Computed values

Calculations on ScV3O6 in R3 with HISS yield a net spin moment of 0.60 μB per atom.
With optB88-vdW, we obtain for CrIr5 in Cmmm a net spin moment of 0.16 μB per atom.
Calculations on Ta5Fe in P4/mmm (-1.2% biaxial strain in the (100) plane) with mBEEF yield a net spin moment of 0.10 μB per atom.
Calculations on Li2MnSnSe4 in I-4 (biaxially strained by +3% in the (001) plane) with TASK yield a net spin moment of 0.00 μB per atom.
With DFT-HSE06, we obtain for Co3Rh in Pm-3m a net spin moment of 1.77 μB per atom.
Calculations on Co2AlSi in Fm-3m with DFT-HSE06 yield a net spin moment of 0.35 μB per atom.
Calculations on L10 IrMn (+1.5% axial strain in the [001] direction) with vdW-DF-C09 yield a net spin moment of 0.00 μB per atom.
With DFT-PBEsol, we obtain for ScCu2NiB in P4/mmm (on the lattice of ScIr2NiB) a net spin moment of 0.00 μB per atom.